With r2SCAN meta-GGA, we obtain for Cu2InF8 (space group I422) a nearest neighbours (Cu–F) of 1.82 Å and a nearest neighbours (In–F) of 2.18 Å.
With r2SCAN+rVV10, we obtain for YAgSe2 (space group P3m1) a volume of 26 Å³/atom.